Computed values

At the PET-OMat-S (machine-learned potential) level, C14 Mn$_{2}$Ti ((0001) plane strained biaxially by -2.25%, remaining dimensions unchanged) shows a strain-induced change in total energy of 17.60 meV/atom and a mean in-plane normal stress in the tension-positive convention of -10.71 GPa.